Calculated properties

[DD-PBE0 on HSE06 geometries] α-gallium nitride, Sc-Fe pair (Sc_Ga–Fe_Ga), charge +1, spin 2, about C1 symmetry, nucleus: Ga with 4 N at 1.92 to 1.97 Å, 3.24 Å from the atom with the most spin: ⁶⁹Ga quadrupolar coupling constant CQ = 14.8 MHz, local spin population from Voronoi analysis = 0.015 electrons
[DD-PBE0 on HSE06 geometries] beta-gallium oxide, Be-for-Ga substitution (Be_Ga), charge +1, spin 1, on the Ga site with 4 O at a mean 1.84 Å, about C1 symmetry, nucleus: Ga with 6 O at 1.91 to 2.13 Å, 4.25 Å from the atom with the most spin (remark: a lower, rearranged state exists): ⁶⁹Ga quadrupolar coupling constant CQ = 17.3 MHz, local spin population from Voronoi analysis = -0.005 electrons